Calculated properties

At the HSE06 level, YUO4 in R-3m shows a calculated bandgap energy of 2.71 eV.
According to r2SCAN+rVV10, NaCa3MnMo3O16 in P-4 has a formation energy from the elements of -2.45 eV atom⁻¹.
At the r2SCAN level, Zr5CTe3 in P2_1/m (non-spin-polarized) shows a ρ_calc of 6.73 g/cm³, a crystal binding energy relative to isolated atoms of 5.59 eV atom⁻¹ and a DOS at the Fermi level of 0.652 per eV per atom.
At the r2SCAN level, Tl3PO4 (thallium(I) orthophosphate) in P6_3 shows a high-frequency dielectric constant ε_∞ (r2SCAN) of 4.68.
At the r2SCAN+rVV10 level, NiCuZn2Sb in P3m1 shows a ρ_calc of 8.07 g/cm³, an E_hull (compound itself excluded from the hull) of 159 meV per atom, a crystal binding energy relative to isolated atoms of 3.07 eV atom⁻¹ and a DOS at the Fermi level of 0.22 per eV per atom.
According to r2SCAN+rVV10, the (001) surface of CsGaAl2As2Te2 in P42/mmc has a semilocal electron affinity χ = E_vac − E_C of -0.04 eV and an E_vac − E_VBM (semilocal DFT) of 1.21 eV.
At the r2SCAN+rVV10 level, AgHgCd2InTeS4 in C222_1 shows a total magnetic moment per atom of 0.00 μB/atom.
At the r2SCAN level, Ag2Hg2SiSeS4 in P2_1 shows a total magnetic moment per atom of 0.00 μB/atom.
At the r2SCAN level, the (130) surface of La11Rh4In9 in Cmmm shows a surface energy of 0.98 J/m2.
According to r2SCAN, Li7Ba6Cu3MgGe4Si2S24 in P1 has an incompressibility of 44 GPa.
At the r2SCAN+rVV10 level, the (111) surface of Na3NbSe4 in Fdd2 shows a surface energy of 0.36 J/m2.
At the r2SCAN+D4 level, TeSO6 in P21 shows a ρ_calc of 4.23 g/cm³.
At the r2SCAN+rVV10 level, CdSc2SeS3 in R-3m shows a total magnetic moment per atom of 0.00 μB/atom.
According to r2SCAN, NaBa3SrSiS4 in I-4 has an average volume per atom of 30.4 Å³ per atom.
According to r2SCAN, the (100) surface of CdSc2Se4 in Fd-3m (remark: may be polar) has a surface energy of 0.64 J/m2.
At the r2SCAN level, CuAu5Tl3As4P2 in P21/m shows an average volume per atom of 23.1 Å³ per atom.
According to r2SCAN, NiIr3Si4 in P21/m has a ρ_calc of 11.28 g/cm³, an E_hull (compound itself excluded from the hull) of 12 meV per atom, a crystal binding energy relative to isolated atoms of 6.27 eV atom⁻¹ and a DOS at the Fermi level of 0.28 per eV per atom.
At the r2SCAN level, LaInTi2Sb2O12 in P2/c shows an average volume per atom of 12.6 Å³ per atom.
At the r2SCAN level, KHgF3 in Pm-3m shows a calculated smallest direct band-gap energy E_g,dir of 3.85 eV.
At the r2SCAN level, the (211) surface of cubic perovskite strontium metagermanate shows a surface energy of 1.00 J/m2.
At the G0W0@r2SCAN level, Ba2BeAlO3N in C2/m shows a calculated G₀W₀ quasiparticle band gap of 4.14 eV.
At the r2SCAN level, Ta3WSiB4 in Pmmn shows an incompressibility of 294 GPa.
At the r2SCAN level, Rb2CaSbO3F3 in R3m shows an elastic shear modulus of 41 GPa and an E of 103 GPa.
According to r2SCAN+D4, Pt2Cu in P-3m1 has a total magnetic moment per atom of 0.00 μB/atom.
According to r2SCAN+U, Ni7O8 in Fm-3m has a ρ_calc of 6.27 g/cm³ and an E_hull (compound itself excluded from the hull) of -15 meV per atom.
At the r2SCAN+rVV10 level, Ga2AlAs3 in Pmn2_1 shows an average volume per atom of 22.6 Å³ per atom.
At the r2SCANh level, KGe2N3 in Cmc2_1 shows a calculated smallest direct band-gap energy E_g,dir of 3.16 eV, a calculated energy gap including spin-orbit interaction of 3.16 eV, a ρ_calc of 4.84 g/cm³ and an E_hull (compound itself excluded from the hull) of -74 meV per atom.
At the r2SCAN+rVV10 level, Ca4GdCdTh3Br23 in Pm shows a ρ_calc of 5.33 g/cm³, an E_hull (compound itself excluded from the hull) of 87 meV per atom and a crystal binding energy relative to isolated atoms of 4.06 eV atom⁻¹.
At the HSE06+D3 level, Ca4Cd5O8(OH)F in P-3m1 shows an average volume per atom of 12.5 Å³ per atom.
According to the study of doping limits (r2SCAN+rVV10, against HSE06's band edges), CdS2 in Pbca has an E_F − E_V at the p-type doping limit of -0.74 eV and a CBM energy minus n-type Fermi-level pinning energy of 0.93 eV.
At the r2SCAN level, Cu2MgGeO4 in Pc shows a formation energy from the elements of -1.49 eV atom⁻¹.
At the HSE06 level, LiBaZnInF6 in F-43m shows a calculated smallest direct band-gap energy E_g,dir of 5.04 eV.